Calculated properties

| Formula | Symmetry | Case | Method | Remark | Result |
|---|---|---|---|---|---|
| SrAuZnSi2 | I-4m2 | - | PBEsol | - | formation energy -0.5 eV/atom |
| LaNiCu2 (001) | P-1 | 18.0 Å film | r2SCAN | - | density of states within about 0.2 eV of the Fermi level 0.567 states/eV per atom |
| TaW4Mo (11-20) | P-3m1 | 11.2 Å film | PBEsol | - | surface energy 3.4 J/m2 |
| Zr8C3N4O | R-3m | Ge_C, 1 in 6 | r2SCAN+D3(BJ)-ATM | - | density of states within about 0.4 eV of the Fermi level 0.276 states/eV per atom |
| Ca10InHg5 | Cmme | far pair | LDA (VWN) | - | density of states within about 0.4 eV of the Fermi level 0.949 states/eV per atom |
| CrIr3 (001) | Pmmn | 9.3 Å film | PBEsol+DMFT | - | largest lasting moment of a d shell in the paramagnet 1.129 μB; largest instantaneous moment of a d shell 2.353 μB; mass enhancement of the quasiparticles 1.341 |
| CrCoGe | P6_3/mmc | - | PBEsol+DMFT | - | largest lasting moment of a d shell in the paramagnet 2.921 μB; largest instantaneous moment of a d shell 3.303 μB |
| In2Ga2P3As | Amm2 | - | r2SCAN | - | lattice constant a 4.047 Å; lattice constant b 8.065 Å; lattice constant c 11.53 Å |
| Sc4Rh5In (110) | P4/mmm | 6.8 Å film | HSE06 | - | calculated band gap 0.0 eV |
| MgY4In3 (100) | I4/mmm | 13.1 Å film | N12 | - | density of states within about 0.2 eV of the Fermi level 0.916 states/eV per atom |
| SrRuGe3 | P6_3/mmc | V_Ge×, 30-atom cell | r2SCAN+SOC | doubtful: the average over energy may be far from the value at the Fermi level itself, and can even change the other way | density of states within about 0.4 eV of the Fermi level 0.358 states/eV per atom |
| Ba4Au5Ge3 | Cm | V_Ba× (next to 6 Au, 1 Ba and 6 Ge), 36-atom cell, from the pure elements | TM | doubtful: it includes the strain energy of another functional's geometry | formation energy 3.3 eV |